At the r2SCAN+rVV10 level, the (110) facet of Al5Ni2PtCo2 (P4/mmm, no. 123) (film 8.0 angstroms in thickness) shows a theoretical band gap of 0.00 eV. According to HSE06, the (110) facet of HfNH (F-43m, no. 216) (film 5.2 angstroms in thickness) has a distance between the film's outermost nuclei of 4.563 Å and a shortest distance between two atoms of 1.956 Å. At the r2SCAN+SOC level, the (100) surface of Au2SnBi (Pmmn) (8.8 Å film) shows a surface energy of 0.62 J/m². According to PBEsol, Si3C2Sn (P3m1) has a density of states within about 0.4 eV of the Fermi level of 0.155 states/eV per atom.